1. Zr-Fe-Rh compound Zr₃Fe₂Rh (space group P4/mmm): SevenNet-l3i5 (machine-learned potential) formation energy -0.4 eV/atom
2. Y-Au-Al-Ga compound Y₆Au₄AlGa (space group Fmmm): DFT (r2SCAN) volume 23 Å³/atom